Calculated properties

crystal & space group & system & method & remark & D(E) averaged from about 0.4 eV below to about 0.4 eV above E$_F$ [states/eV per atom] \\
\hline
MoIrO$_6$ & P4/mnc & point defect Os$_\text{Ir}$, substituted fraction x = 1/4 & DFT-HSE06 & doubtful: the cell isn't fully relaxed & 0.227 \\